Computed values

## As₅In₆P [P3m1, no. 156]
DFT (PBEsol) results
theoretical energy band gap: 0.00 eV

## AlGaN₂ [P4/mmm, no. 123]
HSE06@PBE results
theoretical energy band gap: 2.36 eV

## F₂Pb [P4₁2₁2, no. 92]
DFT (r2SCAN) results
theoretical energy band gap: 4.63 eV
experiment: F2Pb (phase not stated): band gap 5.8 eV (300 K)

## As₃In₄Sb [Amm2, no. 38], ε_biax = -3% in the (001) plane
hybrid DFT (HSE06) results
remark: doubtful: the step to a band edge, which was taken from another method's bands, may not hold here
theoretical energy band gap: 0.00 eV